r2SCAN predicts that a (2 2 1) slab of cubic CuFe3 (space group Pm-3m) has an electron work function of 4.35 eV.
r2SCAN predicts that the (100) surface of LiNb2O5 (space group Cmcm) has an electron work function of 3.73 eV.
r2SCAN+rVV10 predicts that a (1 0 3) slab of orthorhombic La3SiTe2 (space group Fddd) has an electron work function of 3.08 eV.
r2SCAN gives a (2 0 1) slab of tetragonal Au3GeSr (space group P4/nmm) an electron work function of 3.77 eV.
r2SCAN gives a (1 0 1) slab of tetragonal Ga5Mn2Ti (space group I4/mmm) an electron work function of 4.37 eV.
r2SCAN gives a (0 0 1) slab of orthorhombic Si4Th3 (space group Immm) an electron work function of 2.63 eV.
r2SCAN predicts that a (2 1 0) slab of orthorhombic NbPZr (space group Pnma) has an electron work function of 3.89 eV.
r2SCAN predicts that a (0 1 0) slab of orthorhombic N3ScTi2 (space group Immm) has an electron work function of 2.46 eV.
r2SCAN predicts that a (12-34) slab of trigonal In2Y3Zn (space group P-3m1) has an electron work function of 3.35 eV.
r2SCAN predicts that a (1 1 2) slab of tetragonal BaInPd2Sn (space group P4/nmm) has an electron work function of 3.42 eV.
r2SCAN predicts that a (2 0 1) slab of monoclinic Hf2N3Y2 (space group C2/m) has an electron work function of 3.24 eV.
r2SCAN gives a (3 1 0) slab of tetragonal Ge2InLa2 (space group P4/mbm) an electron work function of 3.26 eV.
r2SCAN gives a (0 1 0) slab of orthorhombic Ni2PdSc6 (space group Immm) (spin-restricted) an electron work function of 2.94 eV.
r2SCAN gives a (3 1 0) slab of orthorhombic Cu2InSSe2 (space group Cmc21) an electron work function of 5.47 eV.
r2SCAN predicts that a (1 1 1) slab of cubic CTh2 (space group Fd-3m) has an electron work function of 3.51 eV.
r2SCAN gives the (112) surface of TiNiGe (space group Pnma) (no spin) an electron work function of 4.54 eV.